[ωB97M-V//ωB97X-D3(BJ)] gas-phase dissociative electron attachment e⁻ + GaMe2(PH3) → GaMe(PH3)⁻ + CH3 (remark: not checked against measurements; a structure keeps a stray imaginary mode): minimum energy thermochemically required for the reaction at 0 K = 1.63 eV
[ωB97M-V//ωB97X-D3(BJ)] Cl⁻ production by DEA to gas-phase SiCl₂ with SiCl as the neutral fragment (remark: not checked against measurements): minimum energy thermochemically required for the reaction at 0 K = 0.96 eV
[r2SCAN-D4//ωB97X-D3(BJ)] gas-phase ion-pair formation e⁻ + Ta(SiMe3)F4 → Ta(SiMe3)F3⁺ + F⁻ + e⁻ (remark: not checked against measurements): minimum energy thermochemically required for the reaction at 0 K = 9.42 eV
[B2GP-PLYP-D3(BJ)//ωB97X-D3(BJ)] the gas-phase dissociative electron attachment e⁻ + Me2CO → CH3CO + CH3⁻, parent molecule: acetone (remark: not checked against measurements): minimum energy thermochemically required for the reaction at 0 K = 3.52 eV
[ωB97M-V//ωB97X-D3(BJ)] the gas-phase dissociative ionization e⁻ + TaClBr4 → TaBr4⁺ + Cl + 2 e⁻ (remark: not checked against measurements): minimum energy thermochemically required for the reaction at 0 K = 10.46 eV
[PBE0-D3(BJ)//ωB97X-D3(BJ)] gas-phase dissociative electron attachment e⁻ + Mo(PhEt)2 → Mo(PhEt)⁻ + PhEt, PhEt: ethylbenzene (remark: not checked against measurements): minimum energy thermochemically required for the reaction at 0 K = 3.09 eV
[PBE0-D3(BJ)//ωB97X-D3(BJ)] gas-phase dissociative ionization e⁻ + ZrPhCl3 → ZrCl3⁺ + Ph + 2 e⁻ (remark: not checked against measurements): minimum energy thermochemically required for the reaction at 0 K = 11.18 eV
[B2GP-PLYP-D3(BJ)//ωB97X-D3(BJ)] gas-phase electron-impact dissociative ionization SnFI₃ + e⁻ → F⁺ + SnI₃ + 2e⁻ (remark: not checked against measurements): minimum energy thermochemically required for the reaction at 0 K = 21.75 eV
[B2GP-PLYP-D3(BJ)//ωB97X-D3(BJ)] gas-phase dissociative ionization e⁻ + SiH2(OtBu) → SiH2 + OtBu⁺ (rearranged) + 2 e⁻ (remark: not checked against measurements): minimum energy thermochemically required for the reaction at 0 K = 9.70 eV
[r2SCAN-D4//ωB97X-D3(BJ)] gas-phase dissociative electron attachment e⁻ + BMe2(OEt) → BMe2 + OEt⁻ (remark: not checked against measurements): minimum energy thermochemically required for the reaction at 0 K = 3.95 eV
[B2GP-PLYP-D3(BJ)//ωB97X-D3(BJ)] gas-phase ion-pair formation e⁻ + MoCp(CO)2 → Mo(CO)2⁺ + Cp⁻ + e⁻ (remark: not checked against measurements): minimum energy thermochemically required for the reaction at 0 K = 9.90 eV
[PBE0-D3(BJ)//ωB97X-D3(BJ)] electron ionization of gaseous CHF₂CN with neutral loss of CHF₂ to leave CN⁺ and 2 free electrons, parent molecule: difluoroacetonitrile: minimum energy thermochemically required for the reaction at 0 K = 18.76 eV
[B2GP-PLYP-D3(BJ)//ωB97X-D3(BJ)] gas-phase dissociative electron attachment e⁻ + Si(NMe2)(OMe) → Si(NMe2) + OCH3⁻ (remark: not checked against measurements): minimum energy thermochemically required for the reaction at 0 K = 3.06 eV
[PBE0-D3(BJ)//ωB97X-D3(BJ)] gas-phase ion-pair formation e⁻ + B(CH2Ph)Cl2 → BCl2⁻ + CH2Ph⁺ + e⁻ (remark: not checked against measurements): minimum energy thermochemically required for the reaction at 0 K = 9.91 eV
[ωB97M-V//ωB97X-D3(BJ)] gas-phase ion-pair formation e⁻ + SiMeF2 → SiF2⁻ + CH3⁺ + e⁻ (remark: not checked against measurements): minimum energy thermochemically required for the reaction at 0 K = 11.17 eV
[ωB97M-V//ωB97X-D3(BJ)] the gas-phase ion-pair formation e⁻ + CoCp → Co⁺ + Cp⁻ + e⁻ (remark: not checked against measurements; unsure, as CCSD(T) disagrees): minimum energy thermochemically required for the reaction at 0 K = 8.54 eV
[r2SCAN-D4//ωB97X-D3(BJ)] gas-phase dissociative ionization e⁻ + Ga(acac)3 → Ga(acac)2 + acac⁺ (rearranged) + 2 e⁻, acac: acetylacetonato (remark: not checked against measurements): minimum energy thermochemically required for the reaction at 0 K = 12.45 eV
[PBE0-D3(BJ)//ωB97X-D3(BJ)] gas-phase dissociative electron attachment e⁻ + RhCp(CO)(PMe3) → Rh(CO)(PMe3) + Cp⁻ (remark: not checked against measurements): minimum energy thermochemically required for the reaction at 0 K = 1.95 eV
[B2GP-PLYP-D3(BJ)//ωB97X-D3(BJ)] gas-phase ion-pair formation e⁻ + ZnMe(dmae) → Zn(dmae)⁺ + CH3⁻ + e⁻, dmae: 2-dimethylaminoethoxo (remark: not checked against measurements): minimum energy thermochemically required for the reaction at 0 K = 9.70 eV
[CCSD(T)//ωB97X-D3(BJ)] gas-phase dissociative electron attachment e⁻ + PH2(iPr) → PH(iPr) + H⁻ (remark: not checked against measurements): minimum energy thermochemically required for the reaction at 0 K = 2.72 eV
[CCSD(T)//ωB97X-D3(BJ)] Cl⁻ production by DEA to gas-phase AsCl₂Br with AsClBr as the neutral fragment (remark: not checked against measurements): minimum energy thermochemically required for the reaction at 0 K = -0.44 eV
[CCSD(T)//ωB97X-D3(BJ)] the gas-phase dissociative electron attachment e⁻ + PH2(vinyl) → PH2 + C2H3⁻ (remark: not checked against measurements): minimum energy thermochemically required for the reaction at 0 K = 2.74 eV
[CCSD(T)//ωB97X-D3(BJ)] gas-phase dissociative electron attachment e⁻ + AlMe(NH2) → AlMe + NH2⁻ (remark: not checked against measurements): minimum energy thermochemically required for the reaction at 0 K = 2.22 eV
[B2GP-PLYP-D3(BJ)//ωB97X-D3(BJ)] the gas-phase ion-pair formation e⁻ + PH(NH2) → P(NH2)⁺ + H⁻ + e⁻ (remark: not checked against measurements; a structure keeps a stray imaginary mode): minimum energy thermochemically required for the reaction at 0 K = 10.10 eV